First-principles data

pristine (100) face of TiC, ordered monolayer of the amine C12H27N (R-NH2 → RNH2*, R = dodecyl)
functional: r2SCAN+rVV10 on rev-vdW-DF2 geometries
remark: not checked against measurements; a small difference, which magnifies errors
incremental reaction energy per added molecule (3.57 → 4.29 nm⁻², negative if exothermic): -1.2 eV
incremental reaction energy per added molecule (4.29 → 5.36 nm⁻², negative if exothermic): -1.7 eV

bare wurtzite ZnO(10-10), ordered monolayer of the thiol C18H38S (R-SH → RS* + H*, R = octadecyl, H* on a surface anion)
functional: BEEF-vdW on rev-vdW-DF2 geometries
remark: not checked against measurements; a small difference, which magnifies errors
incremental reaction energy per added molecule (3.98 → 4.47 nm⁻², negative if exothermic): -1.3 eV

bare W(110) surface, ordered monolayer of the carboxylic acid C3H6O2 (R-COOH → RCOO* + ½ H2, R = ethyl)
functional: optB88-vdW on rev-vdW-DF2 geometries
remark: not checked against measurements; a small difference, which magnifies errors; at one density or more, a carboxylate has bent over, and binds through its carbon too
incremental reaction energy per added molecule (3.54 → 4.04 nm⁻², negative if exothermic): -2.5 eV

H-terminated Ge(111) (one H per surface Ge atom), ordered monolayer of the alkyne C12H5F17 (Ge-H* + R-C≡CH → Ge-CH=CHR*, R = 1H,1H,2H,2H-perfluorodecyl)
functional: rev-vdW-DF2
remark: not checked against measurements; a small difference, which magnifies errors
incremental reaction energy per added molecule (2.41 → 2.89 nm⁻², negative if exothermic): -3.3 eV
incremental reaction energy per added molecule (2.89 → 3.61 nm⁻², negative if exothermic): -2.2 eV

pristine (110) face of RuAl, ordered monolayer of the thiol C11H25NS (R-SH → RS* + ½ H2, R = 11-aminoundecyl)
functional: r2SCAN+rVV10 on rev-vdW-DF2 geometries
remark: not checked against measurements; r2SCAN+rVV10's magnetism here may be an artefact; a small difference, which magnifies errors
incremental reaction energy per added molecule (3.19 → 3.99 nm⁻², negative if exothermic): -3.7 eV
incremental reaction energy per added molecule (3.99 → 5.32 nm⁻², negative if exothermic): -2.4 eV

bare Ta(110) surface, ordered monolayer of the thiol C6HF5S (R-SH → RS* + ½ H2, R = pentafluorophenyl)
functional: optB88-vdW on rev-vdW-DF2 geometries
remark: not checked against measurements; a small difference, which magnifies errors; at one density or more, a packing with broken molecules is lower, so the layer may not last
incremental reaction energy per added molecule (3.72 → 4.35 nm⁻², negative if exothermic): -3.2 eV

bare θ-TaN(0001), ending in Ta, ordered monolayer of the phosphonic acid C10H6F17O3P (R-PO(OH)2 → RPO3H* + ½ H2, R = 1H,1H,2H,2H-perfluorodecyl)
functional: rev-vdW-DF2
remark: not checked against measurements; the uncoated surface has a lower, rebuilt form; a small difference, which magnifies errors; at one density or more, a head's P has sunk onto the metal, so it's no plain phosphonate; at one density or more, a packing that reacted further is lower, so the layer may not last; at one density or more, a proton has passed between the heads, so the equation gives their average form
incremental reaction energy per added molecule (3.36 → 3.84 nm⁻², negative if exothermic): -7.7 eV

bare Cu(110) surface, ordered monolayer of the carboxylic acid C11H5F17O2 (R-COOH → RCOO* + ½ H2, R = 1H,1H,2H,2H-perfluorodecyl)
functional: BEEF-vdW on rev-vdW-DF2 geometries
remark: not checked against measurements; a thicker slab binds a little more weakly; a small difference, which magnifies errors
incremental reaction energy per added molecule (2.79 → 3.19 nm⁻², negative if exothermic): -1.7 eV
incremental reaction energy per added molecule (3.19 → 3.72 nm⁻², negative if exothermic): -1.9 eV

bare Nb(110) surface, ordered monolayer of the phosphonic acid C12H27O3P (R-PO(OH)2 → RPO3H* + ½ H2, R = dodecyl)
functional: optB88-vdW on rev-vdW-DF2 geometries
remark: not checked against measurements; a small difference, which magnifies errors
incremental reaction energy per added molecule (3.72 → 4.34 nm⁻², negative if exothermic): -4.1 eV
incremental reaction energy per added molecule (4.34 → 5.21 nm⁻², negative if exothermic): -4.4 eV

bare anatase TiO2(101), ordered monolayer of the carboxylic acid C12H24O3 (R-COOH → RCOO* + H*, R = 11-hydroxyundecyl, H* on a surface anion)
functional: r2SCAN+rVV10 on rev-vdW-DF2 geometries
remark: not checked against measurements; a small difference, which magnifies errors
incremental reaction energy per added molecule (2.58 → 3.45 nm⁻², negative if exothermic): -2.0 eV
incremental reaction energy per added molecule (3.45 → 5.17 nm⁻², negative if exothermic): -2.5 eV

bare rutile SnO2(110), ordered monolayer of the phosphonic acid C11H23O3P (R-PO(OH)2 → RPO3H* + H*, R = undec-10-enyl, H* on a surface anion)
functional: optB88-vdW on rev-vdW-DF2 geometries
remark: not checked against measurements; sensitive to the slab's thickness; a small difference, which magnifies errors; at one density or more, a proton has passed between the heads, so the equation gives their average form; at one density or more, protons moved, so the layer isn't quite the equation's product
incremental reaction energy per added molecule (2.33 → 3.11 nm⁻², negative if exothermic): -3.6 eV

bare Pt(111), ordered monolayer of the phosphonic acid C7H9O3P (R-PO(OH)2 → RPO3H* + ½ H2, R = benzyl)
functional: rev-vdW-DF2
remark: not checked against measurements; a small difference, which magnifies errors; at one density or more, includes a rearrangement of the surface
incremental reaction energy per added molecule (3.75 → 4.28 nm⁻², negative if exothermic): -0.3 eV

bare Ru(10-10), ordered monolayer of the thiol C12H26S (R-SH → RS* + ½ H2, R = dodecyl)
functional: r2SCAN+rVV10 on rev-vdW-DF2 geometries
remark: not checked against measurements; a small difference, which magnifies errors
incremental reaction energy per added molecule (3.49 → 4.36 nm⁻², negative if exothermic): -3.6 eV